Calculated properties

According to RPBE on rescaled r2SCAN geometries, one additional S atom incorporated in an amorphous Ta4N5 matrix (in one cell, at the most stable site, with nearby atoms Ta 2.44, Ta 2.51, Ta 2.59, Ta 2.69, N 2.78, Ta 3.07 Å away, without zero-point energy) (remark: not checked against measurements; a site's energy may be too low, if the glass itself settled; a most stable site has a host atom moved to another place, and a lower one may have been missed; a learned potential made the glass) has an E_sol (most stable site, per atom, vs. triplet S2 gas) of -1.48 eV.
At the rev-vdW-DF2 level, an interstitial N atom in the subsurface layers of the Si/Ti-terminated Ti5Si3(0001) slab (N coverage of 2.1 atoms/nm², most favorable site at most 2.15 Å beneath the surface) shows a N vibrational frequency (lowest of three modes, frozen lattice) of 458 cm-1, an intermediate frequency among the three frozen-host vibrational modes of the nitrogen atom of 504 cm-1 and a N local vibrational mode (LVM) frequency, highest of three, host frozen of 506 cm-1.
According to r2SCAN on HSE06 geometries, the S–Ti complex (SC–TiSi) in 4H-silicon carbide [P6_3mc] (4H polytype, charge +1, spin 1/2, on the quasi-cubic site of C and the quasi-cubic site of Si, about Cs symmetry, nucleus: S with 3 Si at 2.17 to 2.19 Å and 1 Ti at 2.39 Å, part of the defect, 2.39 Å from the atom with the most spin) (remark: not fully relaxed) has a quadrupole coupling constant (QCC) eQV_zz/h for sulfur-33 of 8.13 MHz and a ∫(ρ↑ − ρ↓) dV over the atom's Voronoi cell of 0.035 electrons.
According to r2SCAN, an O atom (bonded to 2 Ga and 1 Zn at 1.83 to 2.03 Å) in amorphous Ga-Zn oxide (Ga:Zn = 2:1) (defect-free, quenched sample 4) (remark: such values missed their lab check; a learned potential made the glass; the sign means little, as η is near 1) has a C_Q (e²qQ/h) of ¹⁷O of 3.87 MHz and an EFG asymmetry parameter η of 0.97.
At the HSE06 on r2SCAN geometries level, a Ga atom (bonded to 5 O; 3.42 Å from the defect) at interstitial H (charge -1; as a hydroxyl; nearest metals Ga at 2.5 Å, Ga at 2.5 Å, Ga at 2.7 Å, Ga at 2.9 Å and Ga at 3.1 Å) in amorphous Ga2O3 (remark: such values missed their lab check; a learned potential made the glass; metals trap two of the electrons) shows a ⁷¹Ga QCC (C_Q) of -15.2 MHz.
According to rev-vdW-DF2, the reaction Mo((CH3)3CN)2(N(CH3)2)2* → Mo((CH3)3CN)(N(CH3)2)2* + (CH3)3CN* on Mo(321) precovered with 7.8 O per nm² (1.67 nm² cell) (remark: this method missed its lab check on clean surfaces' barriers) has an ETS relative to the gas-phase reactant of -2.09 eV.
According to HSE06, Os incorporated on the Si sublattice (OsSi) in β-silicon nitride (charge -1, spin 1/2, about Cs symmetry, nucleus: Si with 4 N at 1.67 to 1.78 Å, 2.71 Å from the atom with the most spin) (remark: the isotropic part lacks core polarization) has a ²⁹Si HFC Axx (principal value of smallest magnitude) of -1.31 MHz, a middle principal silicon-29 HFC value by magnitude of -1.93 MHz and a ²⁹Si HF tensor principal value Aii (largest in magnitude) of -5.97 MHz.
According to RPBE on rescaled r2SCAN geometries, F trapped at a vacancy of Mo in MoC [P-6m2] (F next to 5 Mo and 4 C, host C displaced off the lattice sites, including the vacancy's formation, F taken from HF with release of H2, removed Mo referred to the pure element) (remark: not checked against measurements) has a solution energy E_sol excluding zero-point energy of 7.19 eV and an impurity solution energy after r2SCAN zero-point correction of 7.15 eV.
According to ωB97X-D3(BJ), the activated complex in the gas-phase protolytic reaction between Ta(OH)Br4 and H2O that yields Ta(OH)2Br3 and HBr (on the singlet surface) has a magnitude of the imaginary vibrational frequency of 498 cm-1 and a Hirshfeld group charge Q of the atoms originating from the first reactant of 0.01 e.
According to r2SCAN, Fe incorporated on the Zr sublattice (FeZr) in cubic zirconium monocarbide (ZrC) [Fm-3m] has a partial charge on iron from Bader analysis of 1.13 e, a local magnetic moment on Fe of 2.87 μ_B, a relaxation volume ΔV_rel of -6.7 Å³ and a nearest Fe–C separation of 2.30 angstrom.
At the HSE06 level, Mg incorporated on the B sublattice (MgB) in cubic boron nitride (BN) [F-43m] (charge +1, spin 1, about C3v symmetry, nucleus: B with 4 N at 1.55 to 1.57 Å, 2.76 Å from the atom with the most spin, mean of 6 alike) (remark: probably depends on the cell's size; in a test radical the isotropic part was over 25% off the all-electron value) shows an isotropic component of the boron-11 hyperfine interaction of -2.07 MHz and a b(¹¹B) (A∥ = a + 2b) of 0.23 MHz.
At the r2SCAN level, a near-interface Ga dangling bond (three N neighbours) with an extra S, Si3N4 on polar-face GaN (0.6 Å inside GaN from interface 1, Si3N4/GaN on the (0001) Ga face) (remark: one site in one model; shallow levels aren't counted; a lower structure may be missing; the passivant also bonds to other atoms; its rebonding leaves an atom further out short of a bond) shows a lowest-energy charge state with the Fermi level at the GaN valence band edge of 2 e and a thermodynamically stable charge state at EF = E_CBM in GaN of -1 e.